Computed values

r2SCAN+rVV10 gives (NH4)2B4O7·H2O (space group #5) a density ρ of 1.59 g/cm^3, an energy relative to competing phases of 29 meV/atom and a cohesive energy per atom of 4.86 eV/atom.

r²SCAN gives NaZnN (space group P-6m2) a density ρ of 4.13 g/cm^3, an energy relative to competing phases of 37 meV/atom, a cohesive energy per atom of 2.54 eV/atom and a density of states at the Fermi energy of 0.01 per eV per atom.

GGA-PBE gives CaK4Te3 (space group #140) a density ρ of 3.29 g/cm^3, an energy relative to competing phases of 134 meV/atom and a cohesive energy per atom of 2.64 eV/atom.

r²SCAN gives Ca3La3Lu3Ir (space group P63/mmc) a density ρ of 6.01 g/cm^3, an energy relative to competing phases of 113 meV/atom, a cohesive energy per atom of 3.97 eV/atom and a density of states at the Fermi energy of 0.81 per eV per atom.

r2SCAN+rVV10 gives Bi5Y3Se5S7 (space group #6) a density ρ of 6.43 g/cm^3 and a cohesive energy per atom of 4.17 eV/atom.

r2SCAN+rVV10 gives ZrRaS3 (space group #36) a density ρ of 5.25 g/cm^3, an energy relative to competing phases of 52 meV/atom and a cohesive energy per atom of 5.46 eV/atom.

r²SCAN predicts that HfNb3Re4C2 (space group P4mm) has a density ρ of 14.23 g/cm^3, a cohesive energy per atom of 7.53 eV/atom and a density of states at the Fermi energy of 0.35 per eV per atom.

r²SCAN gives BaVS3 (space group Cmc21) a density ρ of 4.05 g/cm^3, an energy relative to competing phases of 7 meV/atom and a cohesive energy per atom of 4.77 eV/atom. In the lab, BaVS3 (hexagonal, P63/mmc) shows a density of 4.28 g/cm³ (X-ray diffraction).